First-principles data

1. Ge1 Hf1 Se1 in P4/nmm: the Boltzmann equation for a metal (r2SCAN, scaled by Ziman's formula, with PBEsol's spin-orbit correction) electrical resistivity due to phonon scattering at 77 K in the Ziman approximation, using r2SCAN with any correction for spin-orbit interaction 3.68 uOhm cm
2. Na2Ti3O7 in P21/m: HSE theoretical direct band gap 4.84 eV [experimental value: optical gap 3.7 eV (pristine, undoped, UV-vis diffuse reflectance)]
3. arsenopyrite-type RuSbTe in P21/c: r²SCAN lattice thermal conductivity along the most conductive direction at 300 K (BTE, r2SCAN) 18.38 W/(m·K)
4. Pt2 Te3 in R-3m: G0W0 from r2SCAN inelastic lifetime τ of 2 eV electrons in the G0W0 approximation 7.1 fs, electron inelastic mean free path λ at 2 eV in the G0W0 approximation 3.3 nm, electron inelastic mean free path λ at 5 eV in the G0W0 approximation 1.3 nm, G0W0 hole lifetime at 2 eV 11.7 fs, G0W0 hole inelastic mean free path at 2 eV 4.5 nm
5. Sc2InN in P63/mmc: r²SCAN signed spin polarisation of the current (majority +, minority −) 0.00 %, minimum plasma frequency over all directions 1.88 eV, ωp (maximum over directions) 5.04 eV, resistivity × mean free path (ρλ) 13.6 10⁻¹⁶ Ω m², resistivity × electron MFP, best axis 9.9 10⁻¹⁶ Ω m², ρλ along the worst axis 53.7 10⁻¹⁶ Ω m²
6. C3 Ga1 Nb4 in P63/mmc: r²SCAN ρ_calc 7.69 g/cm3, energy above the lowest-energy combination of other phases -12 meV/atom, E_coh per atom 7.09 eV/atom, DOS at EF 0.28 per eV per atom
7. La2 Rh1 Zn16 in R3m: isotropic Eliashberg theory in r2SCAN isotropic Eliashberg Tc (r2SCAN, SOC-corrected where applicable) 1.1 K
8. Zn3Hf2O7 in Cmc21: an optimally tuned hybrid (PBE-based, with a spin-orbit correction) theoretical difference between the minimum direct gap and the fundamental gap with the optimally tuned hybrid functional 0.00 eV
9. Cu2 S1 Si1 Te3 Zn1(001) surface in Cm: r²SCAN (remark: may be polar) specific surface energy 0.77 J m⁻²
10. Y3Se3S in I4132: r²SCAN bulk modulus 56 GPa
11. As4 Si3 in P-43m: AMSET without the carriers' screening of phonons (r2SCAN's bands fitted to HSE06's, with spin-orbit coupling) AMSET-calculated hole mobility μh at 600 K 112 cm2/V·s, p-type PF_max (AMSET, 600 K) 135.7 μW/(cm K²), Seebeck coefficient calculated with AMSET at 600 K and a hole concentration of 10¹⁹ cm⁻³ 515 μV K⁻¹, maximum p-type thermoelectric figure of merit at 600 K (assumed κL) 2.88, hole mobility μh at 600 K along the second-highest-mobility axis (AMSET) 112 cm2/V·s, hole POP scattering rate at 600 K (undoped crystal) 14.3 per ps
12. Pd1 Rh1 Sn1 in Pnma: r²SCAN V/N 16.2 Å³ per atom